CrB-type CaSi [Cmcm] ((110) top surface, current along [001], single crystal with fully diffuse surfaces) was studied in r2SCAN + a Boltzmann size-effect model (remark: not checked against measurements; its bulk resistivity comes from a calculation that missed its lab check), where its square-wire resistivity at 295 K (5 nm wide) equals 52.2 μΩ cm, its square-wire resistivity at 295 K (10 nm wide) equals 38.3 μΩ cm and its square-wire resistivity at 295 K (20 nm wide) equals 31.0 μΩ cm. the gas-phase reaction MoOF4 + Si(NH2)(OSiH3)3 → MoO(NHSi(OSiH3)3)F3 + HF (second reactant: a molecular model of an amino group on oxide; surface modeled: silicon oxynitride) was studied in ωB97X-D3(BJ) (remark: the new group bends back onto the metal, which a surface may not allow), where its reaction entropy at 298 K and 1 bar equals -53.2 J/(mol K) and its zero-point contribution to the reaction enthalpy equals -5.0 kJ/mol. Within transition-state theory on rev-vdW-DF2//r2SCAN+rVV10, the reaction SiH2I2 → SiHI* + H* + I* (in which further bonds part too) on bare W(110) slab (A = 1.13 nm², P = 10 Pa) (remark: this method missed its lab check on sticking probabilities; a lower, reacted state exists; an upper limit; no saddle was found; other bonds change too) is found to have a log10 of the net rate per site in s⁻¹, ignoring competing reactions (150 °C) of 4.2, a log10 of the net rate per site in s⁻¹, ignoring competing reactions (250 °C) of 4.1, a log10 of the net rate per site in s⁻¹, ignoring competing reactions (350 °C) of 4.1 and a log10 of the net rate per site in s⁻¹, ignoring competing reactions (450 °C) of 4.1. the gas-phase dissociative ionization e⁻ + SiMe2Br2 → SiMeBr2⁺ + CH3 + 2 e⁻ was studied in ωB97M-V//ωB97X-D3(BJ) (remark: not checked against measurements), where its thermochemical threshold energy at 0 K equals 11.02 eV. Within r2SCAN+rVV10, the reaction BH3(g) → BH2* + H* (dissociative adsorption) at the two atoms of one dimer (bare Si and bare Si) on clean Si(001)-2×1, with one As atom just under the site (2.36 nm² cell) is found to have a zero-point correction to the activation barrier (from the adsorbed state) of -0.05 eV, a zero-point correction to the transition-state energy (relative to the separated reactants) of 0.06 eV, a zero-point correction to the adsorption energy before reaction of 0.11 eV and a zero-point correction to the reaction energy (from the separated reactants to the product) of 0.07 eV. A surface Ti atom (bonded to 5 N, and to C of the adsorbate; level with the adsorbate-free surface's top heavy atom; one of 2 alike) beside intact adsorbed hexafluorobutadiene on bare TiN(100) (coverage 0.86 per nm²) was studied in r2SCAN ΔSCF on r2SCAN+rVV10 geometries (remark: its lab check passed, but had no case like this; partly dissociated, with a bond stretched by over 18%; at best metastable, as a reacted form is lower), where its core-level Ti 2p3/2 binding-energy shift (relative to the substrate's own line) equals 0.20 eV, its initial-state part of the Ti 2p3/2 shift (relative to the substrate's own line) equals 0.19 eV and its final-state (screening) part of the Ti 2p3/2 shift (relative to the substrate's own line) equals 0.01 eV. Sn on Hf's site in monoclinic HfO2 [P21/c] (charge +1, spin 1/2, about C1 symmetry, nucleus: O with 2 Hf at 2.05 to 2.08 Å and 1 Sn at 2.10 Å, 2.71 Å from the atom with the most spin) was studied in HSE06, where its isotropic ¹⁷O hyperfine coupling a equals -4.35 MHz, its axial ¹⁷O hyperfine coupling b (A∥ = a + 2b) equals -6.93 MHz, its quadrupole coupling eQVzz/h of ¹⁷O equals -1.70 MHz, its field-gradient asymmetry η equals 0.68, its net spin on the atom (in its Voronoi cell) equals 0.037 electrons and its net s spin on the atom (in its PAW sphere) equals 0.001 electrons. SiCl3F on a tetragonal MoSi2(110) surface terminated by both Mo and Si atoms was studied in r2SCAN+rVV10//rev-vdW-DF2 (remark: the same calculation in rev-vdW-DF2 missed its lab check on binding energies), where its harmonic free energy of adsorption at 10 Pa (200 °C) equals -0.39 eV, its harmonic free energy of adsorption at 10 Pa (300 °C) equals -0.14 eV and its harmonic free energy of adsorption at 10 Pa (400 °C) equals 0.11 eV. Within r2SCAN, an H atom (neighbours Ga at 1.54 Å (which has 3 O); nearest O at 2.37 and 2.49 Å) at an O vacancy holding one H (charge -1; as H on metal; the missing O was bonded to 2 Ga and 1 Zn; nearest metals Ga at 1.6 Å, Zn at 1.7 Å, Ga at 2.1 Å, Ga at 3.1 Å and Zn at 3.5 Å) in non-crystalline InGaZnO4 formed by cooling at 3 kelvin per picosecond (remark: such values missed their lab check, which had only other elements; a learned potential made the glass; it may ionize in a larger cell; metals trap two of the electrons, and in HSE06 such forms are almost never as stable as charge +1) is found to have a quadrupole coupling C_Q of ²H of 0.077 MHz and a field-gradient asymmetry η of 0.12. Within transition-state theory on r2SCAN+rVV10, the reaction OH* + aniline → NHPh* + H2O (surface group's replacement) on hydroxylated monoclinic ZrO2(-111) with 4.5 bridging OH/nm² (1.33 nm² slab cell) (remark: not checked against measurements; the barrier may be largely the molecule's release from another site; the product isn't quite the equation's; the products lie above the transition state) is found to have a log10 of the rate constant of crossing the barrier in s⁻¹ (from the adsorbed state, 100 °C) of 10.7, a log10 of the rate constant of crossing the barrier in s⁻¹ (from the adsorbed state, 200 °C) of 11.1, a log10 of the rate constant of crossing the barrier in s⁻¹ (from the adsorbed state, 300 °C) of 11.3 and a log10 of the rate constant of crossing the barrier in s⁻¹ (from the adsorbed state, 400 °C) of 11.5. Within transition-state theory on HSE06-D3(BJ)//r2SCAN+rVV10, (cyclopentadienyl)tris(dimethylamido)hafnium adsorbed on a-Si2N2O with mixed termination (1.7 NH2 + 3.4 OH + 3.4 NH per nm²) (lateral cell area: 1.18 nm²) (remark: not checked against measurements; one patch of a glass that a learned potential made; the slab has a lower form) is found to have a Arrhenius activation energy of molecular desorption (250 °C) of 0.97 eV, a log10 of the rate constant of molecular desorption in s⁻¹ (150 °C) of 8.0, a log10 of the rate constant of molecular desorption in s⁻¹ (250 °C) of 10.2, a log10 of the rate constant of molecular desorption in s⁻¹ (350 °C) of 11.6 and a log10 of the rate constant of molecular desorption in s⁻¹ (450 °C) of 12.7. Within vdW-DF2, COS adsorbed on bare CoSi2(111), ending in a Si-Co-Si trilayer (coverage 0.91 per nm², reacted: split into CO (on Co) and S (on Co and Si), 1 S-C bond opened) (remark: not checked against measurements; other products may be lower) is found to have a reactive adsorption energy from the gas (negative if exothermic) of -1.47 eV. the gas-phase dissociative electron attachment e⁻ + Sn(SiMe3)Cl3 → Sn(SiMe3)Cl2 + Cl⁻ was studied in ωB97M-V//ωB97X-D3(BJ) (remark: not checked against measurements), where its thermochemical threshold energy at 0 K equals 0.16 eV. Within r2SCAN+rVV10, the reaction APTES → Si(OEt)2(C3H8N)* + OEt* (APTES = (3-aminopropyl)triethoxysilane) on bare Ru(0001) slab (lateral cell area: 1.01 nm²) (remark: crowded by its periodic images) is found to have a Bader charge of the reacting Si atom at the transition state of 2.43 e and a Bader charge of the reacting O atom at the transition state of -1.18 e. the gas-phase dissociative electron attachment e⁻ + PH(OMe) → PH⁻ + OCH3 was studied in PBE0-D3(BJ)//ωB97X-D3(BJ) (remark: not checked against measurements), where its thermochemical threshold energy at 0 K equals 2.24 eV. Within r2SCAN+rVV10, the reaction N-SiH2(NEt2)* + N → N-SiH(NEt2)* + NH (hydrogen abstraction by a radical; following N-H* + SiH2(NEt2)2 → N-SiH2(NEt2)* + HNEt2; the grafted Si is bonded to one NH of the surface) on (0001) surface of β-Si3N4 covered with NH2 (6.0 nm⁻²) and NH (6.0 nm⁻²) (periodic cell with a 1.50 nm² cross section) is found to have a N-H distance at the transition state (a bond that the reaction forms) of 1.33 Å, a Si-H distance at the transition state (a bond that the reaction breaks) of 1.75 Å and a lower bound on the transition state's imaginary frequency of 1251 cm-1.